First-principles data

V$_{2}$Au in C2/m by PET-OMat-S (machine-learned potential) => bulk modulus 156 GPa
Mg2Cu3S4Te in R3m, -3% uniaxial strain along [0001] by r2SCAN => theoretical band gap 0.00 eV
BaCaAuP in F$\bar{4}$3m by PBEsol0 => theoretical smallest direct gap 1.875 eV
NaMgIrH$_{6}$ in F$\bar{4}$3m by PBEsol => hole mass (harmonic mean over directions) 0.897 m_e, shear modulus (Hill average) 35.80 GPa, Young's modulus (Hill average) 88.74 GPa, elastic constant C11 104.4 GPa, elastic constant C12 32.85 GPa